At the r2SCAN level, a (102)-oriented surface of Mg16Sn7Ge8SiP32 (space group I-4, no. 82) shows a surface energy of 0.8 J/m².
At the r2SCAN level, a (10-13)-oriented surface of C14 W2Ni3Si shows a surface energy of 3.1 J/m².
At the r2SCAN+rVV10 level, a (01-15)-oriented surface of BaHf4Se8 (space group R-3m, no. 166) shows a surface energy of 0.5 J/m².
According to PBEsol, the (101) surface of MnP-type PdGe (space group Pnma) has a surface energy of 1.3 J/m².